Simulation summary

We ran r²SCAN+rVV10 on the ligand transfer F* + Al(CH3)3 → CH3* + AlF(CH3)2, which hands CH3 to a top Hf atom (originally bonded to 5 F and 1 O) on amorphous HfO2 (6.7 F nm⁻²) (1.19 nm² surface cell) (remark: one patch of a glass that a learned potential made; the surface is metastable, as it has a lower form) and found that its qTS(Hf) of the reacting atom (Bader) is 2.75 e, its qTS(F) of the reacting atom (Bader) is -0.86 e, its qTS(Al) of the reacting atom (Bader) is 2.48 e and its qTS(C) of the reacting atom (Bader) is -0.56 e.

We ran r²SCAN+rVV10 on the reaction O-H* + O-HfBr3* → (O)2HfBr2* + HBr (later ligand exchange; following O-H* + HfBr4 → O-HfBr3* + HBr; the grafted Hf is bonded to one O and one OH of the surface) on amorphous SiO2 with an areal OH density of 4.1 groups/nm² (1.45 nm² surface cell) (remark: one patch of a glass that a learned potential made) and found that its Bader atomic charge Q(Hf) of the reacting atom in the transition-state structure is 2.48 e and its Bader atomic charge Q(Br) of the reacting atom in the transition-state structure is -0.42 e.

When the ligand transfer F* + SiCl2(CH3)2 → Cl* + SiFCl(CH3)2, which hands Cl to the added Hf atom (originally bonded to 6 F) on HfF4 (100) with one HfF4 unit added (1.52 nm² surface cell) is calculated with r²SCAN+rVV10, the qTS(Hf) of the reacting atom (Bader) is 2.86 e, the qTS(F) of the reacting atom (Bader) is -0.80 e, the qTS(Si) of the reacting atom (Bader) is 2.93 e and the qTS(Cl) of the reacting atom (Bader) is -0.66 e.